Simulation summary

[G0W0 with spin-orbit coupling] monoclinic Sr₂AsCl (space group C2/c): calculated band gap = 2.57 eV
[DFT-HSE06] AuCrS2 (space group R-3m): calculated band gap = 1.81 eV
[optB86b-vdW] monoclinic SrCaH₂F₂ (space group P2₁/m): calculated band gap = 4.37 eV
[DFT-r2SCAN] monoclinic ordered Rb₀.₅K₀.₅Br₃ (space group P2/m): calculated band gap = 2.43 eV
[DFT-HSE06] monoclinic CsSeO₂F (space group Cm): calculated band gap = 4.22 eV
[DFT-r2SCAN] orthorhombic lithium borofluoride (space group Cmcm): calculated band gap = 9.76 eV
[HSE06 with spin-orbit coupling] Au2P3 (space group C2/m): calculated band gap = 0.00 eV
[DFT-PBEsol] rhombohedral Li₃Pd₂ (space group R-3m): calculated band gap = 0.00 eV
[DFT-HSE06] Rb2LiPO4 (space group F-43m): calculated band gap = 5.90 eV
[r2SCAN+rVV10] NH4SbS2 (space group C2/c): calculated band gap = 1.88 eV
[DFT-r2SCAN] TiPd3Zn2H (space group Cmmm): calculated band gap = 0.00 eV
[DFT-HSE06] NaLiAs2S4 (space group Pc): calculated band gap = 1.99 eV
[HSE06 with spin-orbit coupling] GeCl (space group P63/mmc): calculated band gap = 0.79 eV
[DFT-r2SCAN] SnO (space group P21/c): calculated band gap = 1.73 eV [measured: SnO (P4/nmm): band gap = 0.7 eV (indirect, optical absorption)]
[DFT-HSE06] triclinic PtRhSBr₅ (space group P-1): calculated band gap = 1.79 eV
[DFT-r2SCAN] orthorhombic Sb₂O₂Te (space group Fmm2): calculated band gap = 1.27 eV